Q: What does r2SCAN+D3(BJ)+SOC give for the monoclinic CsSnFBr2 (010) surface [P21/m, #11] (10.9 Å slab) (remark: doubtful: it includes the strain energy of another functional's geometry)?
A: The E_surf is 0.27 J/m².

Task: estimate the MACE-MPA-0 (machine-learned potential) result for the orthorhombic Sc7Co2Se2 (010) surface [Imm2, #44] (6.9 Å slab).
Answer: E_surf 1.61 J/m²